First-principles data

Compound  Method  Minimum bond length from adsorbed-species oxygen to surface iridium [Å]  Minimum bond length from adsorbed-species carbon to surface iridium [Å]  O–C bond length in the adsorbate [Å]  Largest C-C bond length inside the adsorbate [Å]
cyclo[CCCHCCH(O)CH]* on Ir(100)  rev-vdW-DF2  1.97  2.07  1.41  1.56